First-principles data

HgS [P63/m], hole carriers by HSE06 with spin–orbit coupling → 300 K Seebeck coefficient when doped to 1e+18 carriers per cubic centimeter 410 uV/K, 300 K Seebeck coefficient when doped to 1e+19 carriers per cubic centimeter 220 uV/K, 300 K Seebeck coefficient when doped to 1e+20 carriers per cubic centimeter 80 uV/K, 300 K Seebeck coefficient when doped to 1e+21 carriers per cubic centimeter 9 uV/K
AgScS2 [P-3m1], hole carriers by HSE06 with spin–orbit coupling → 300 K Seebeck coefficient when doped to 1e+18 carriers per cubic centimeter 470 uV/K, 300 K Seebeck coefficient when doped to 1e+19 carriers per cubic centimeter 283 uV/K, 300 K Seebeck coefficient when doped to 1e+20 carriers per cubic centimeter 152 uV/K, 300 K Seebeck coefficient when doped to 1e+21 carriers per cubic centimeter 88 uV/K